First-principles data

Calculations on Co₃Pt₃Ni₂ [Fmmm] with N12 (remark: doubtful: the cell and its end members may not have kept one structure) yield a formation energy referenced to the Pm3̄m phases of Co₃Ni and Pt₃Ni of -28.59 meV atom⁻¹.